According to r²SCAN, an O atom (bonded to 1 In, 1 Ga and 1 Zn; 3.58 Å from the defect) at an O vacancy (charge 0; the missing O was bonded to 1 In, 1 Ga and 1 Zn; nearest metals In at 1.7 Å, Zn at 2.0 Å, Ga at 2.1 Å, Zn at 2.8 Å and Ga at 3.1 Å) in melt-quenched amorphous InGaZnO₄ (quench rate 3 K/ps) (remark: not checked against measurements; a learned potential made the glass; it may ionize in a larger cell; with the core hole its sign may differ) has an initial-state chemical shift of the O 1s binding energy from its mean in the defect-free film of -0.04 eV and an initial-state O 1s core-level binding energy shift relative to the same atom in the defect-free structure of -0.32 eV.